DFT results

## Ge-Ge bond cleavage in Ge(OH)2F-GeH3 (a cluster model of germanium) by HF2⁻ in aqueous solution, associative attack at 1 molar etchant, with 3 more water molecules included explicitly
ωB97M-V/SMD//B3LYP-D4 results
remark: this method missed its lab check
electronic energy of the fourth transition state relative to the separated reactants (H transfer): 67.4 kJ/mol
electronic energy of the product complex relative to the separated reactants: -70.7 kJ/mol

## the aqueous cleavage of the Si-Sn bond of SiH2(OH)-SnH3 (a cluster model of SiGeSn) by HF2⁻, 3 further explicit waters, etchant at 1 mol/L, associative path
ωB97M-V/SMD//B3LYP-D4 results
remark: this method missed its lab check
electronic energy of the fourth transition state relative to the separated reactants (H transfer): -68.4 kJ/mol
electronic energy of the fourth intermediate relative to the separated reactants (with the bond broken and a new group on the center): -83.9 kJ/mol
electronic energy of the fifth transition state relative to the separated reactants (2 H transfers): -46.0 kJ/mol
electronic energy of the product complex relative to the separated reactants: -149.4 kJ/mol